First-principles data

PBE run on trigonal B₂NP in P3m1, (112̄0) face, 4.3 Å film finished: ionization potential (IP) = 5.37 eV
HSE06@PBE run on orthorhombic ordered Sn₀.₅Ge₀.₅O₂ in Cmmm, (010) face, 13.3 Å film finished: ionization potential (IP) = 8.81 eV
rev-vdW-DF2 run on hexagonal ruthenium(III) bromide (RuBr₃) in P6₃/mcm, S on the Br site (S_Br), 1 in 18 (remark: doubtful: the average over energy may be far from the value at the Fermi level itself, and can even change the other way) finished: DOS near E_F (about ±0.4 eV) = 0.681 states/eV per atom
LDA run on tetragonal ordered Hf₀.₅Ti₀.₅O₂ in P4̄2₁m, (100) face, 9.3 Å film finished: ionization potential (IP) = 7.88 eV
PBE+rVV10L run on monoclinic ordered Ge₀.₇₅Si₀.₂₅O₂ in C2/m, neutral vacant Ge site (Va_Ge) (site 1 of 2), 48-atom cell finished: net magnetic moment of the simulation cell (spin only) = 3.926 μB, largest atomic spin magnetic moment = 0.546 μB
PBE run on hexagonal molybdenum phosphide (MoP) in P6₃/mmc, (101̄0) face, 11.0 Å film finished: WF = 4.74 eV
RPBE run on hcp platinum, (112̄0) face, 6.9 Å film finished: DOS near E_F (about ±0.2 eV) = 1.673 states/eV per atom
WC run on cubic Hg₃SI in Pm3̄m finished: atomic volume = 29.0 Å³/atom